Compound  Case  Method  q_Au from Bader analysis before modification, averaged over surface Au that will bond to 2 added H [e]  Mean Bader charge of surface Au bonded to 2 added H, after modification [e]  Mean d(Au–Au) of intact back bonds, pre-modification, surface Au receiving 2 added H [Å]  Mean bond distance from surface Au carrying 2 added H to its back-bonded Au neighbors, intact bonds, after modification [Å]
H-covered Au(100) at a coverage of 11.9 H atoms/nm², starting from the clean surface  surface unit cell of 1.34 nm²  r²SCAN+rVV10  -0.05  0.07  2.891  2.917